formula  symmetry  case  theory  theoretical band gap [eV]  observed
orthorhombic Si1 Ti1  Cmmm  (010) surface, 6.3 Å film  GGA-PBE  0.00  bulk Si1 Ti1 (Pnma): band gap = 0 eV (metallic, no gap)